Formula  Symmetry  Method  Remark  CBM effective mass [m_e]
cubic GaNbF6 (gallium niobium fluoride)  Fm-3m, #225  r2SCAN meta-GGA  doubtful  6.84
tetragonal Rb2NiBr5 (rubidium nickel bromide)  I4mm, #107  HSE06 hybrid DFT  -  1.72
trigonal TiGe2O6  P-31m, #162  DFT (PBEsol)  -  1.16
Hf2PtSSe5  P3m1  r2SCAN meta-GGA  -  0.51
monoclinic AgSn2Br5 (silver tin bromide)  C2/c, #15  DFT (PBEsol)  -  0.52
orthorhombic MgPb2Sn2Se5 (magnesium lead tin selenide)  Imm2, #44  r2SCAN meta-GGA  doubtful: the gap is so narrow that the bands may be inverted  0.19
Li2BaCaSb2  P-3m1  DFT (PBEsol)  doubtful: the gap is so narrow that the bands may be inverted  0.37
trigonal NaRbTa2S4 (sodium rubidium tantalum sulfide)  P-3m1, #164  DFT (PBEsol)  -  0.84
SrMgHgN2  I4mm  r2SCAN meta-GGA  -  0.58
rhombohedral Pb7S2Se3Te2  R3m, #160  DFT (PBEsol)  -  0.42
monoclinic GaRbGeBr2Cl4  C2, #5  DFT (PBEsol)  -  0.95
tetragonal Na2CsSbO4  I-42m, #121  DFT-LDA  -  0.42
MgIn2SeSTe2  P1  AM05  -  0.16
Sb4Se4Br3Cl  Cm  r2SCAN+D3(BJ)-ATM  -  0.34
monoclinic Sn2Ge4Se2Te3S  Cm, #8  r2SCAN meta-GGA  -  0.20
trigonal RbMgInCl6 (rubidium magnesium indium chloride)  P312, #149  TASK  -  1.80
La2Hf2O5Se2  I4/mmm  DFT-LDA  -  0.56
cubic RbK2P (rubidium potassium phosphide)  Fm-3m, #225  TASK  -  0.29
orthorhombic Al2SrS2Se2  Cccm, #66  r2SCAN meta-GGA  doubtful  0.66
NaIrSe2  P-3m1  r2SCAN meta-GGA  -  0.32
monoclinic BiIn2SbS2  Cm, #8  vdW-DF3-opt1  -  0.12
rhombohedral Y3Lu3WO12 (yttrium lutetium tungsten oxide)  R3, #146  BLYP  doubtful  4.86
tetragonal YLa3O4F4  I4mm, #107  SCAN+rVV10  -  1.99
hexagonal Mg2SrBr6 (magnesium strontium bromide)  P-62m, #189  r2SCAN meta-GGA  -  0.30
ZnAl2SnSb4  I-42m  HSE06 hybrid DFT  doubtful  0.29
tetragonal Ag3CuCl4 (silver copper chloride)  I-42m, #121  GFN1-xTB (tight binding)  -  0.81
monoclinic Hg2Ge2P3Sb  C2, #5  HSEsol  -  0.04
monoclinic Rb2CAs2  C2/m, #12  r2SCAN meta-GGA  doubtful  1.29
Zn4SSe2Te  Amm2  BEEF-vdW  -  0.10
orthorhombic Mg4ZnO5 (magnesium zinc oxide)  Immm, #71  r2SCAN meta-GGA  -  0.36
Na2BaSiS4  I-42m  r2SCAN meta-GGA  -  0.48
orthorhombic BiGaTe3 (bismuth gallium telluride)  Cmc2_1, #36  r2SCAN+rVV10  doubtful  0.30